Computed values

- LaB6 [Pm-3m], +1.5% uniaxial strain along [001]: PET-OMat-S (machine-learned potential) strain energy 3.062 meV/atom, uniaxial tensile stress (negative in compression) 6.428 GPa